| compound | system | functional | mean length of the stretching bonds [Å] | Cartesian force constant between the bond's two atoms (along the bond) [eV/Å²] |
|---|---|---|---|---|
| α-cristobalite SiO2(101) with 4.9 single silanols per nm² | band of the O-C stretch of CH3 bonded to O (the 2nd highest in wavenumber of 3 such; one mode per cell) at the reacting site before the step O-Hf(OMe)3* → O-HfH(OMe)2* + H2C=O (earlier: Hf(OMe)4 monomer binds at O-H and loses OMe as MeOH), 1.6 nm² cell | r2SCAN+rVV10 | 1.415 | 21.3 |